Calculated properties

At the DFT (LDA) level, AlGa3TeS2Se (Cm) (remark: doubtful: it includes the strain energy of another functional's geometry) shows an energy of mixing from AlGa3Te3Se and AlGa3S3Se in the P3m1 structure of 17.53 meV/atom.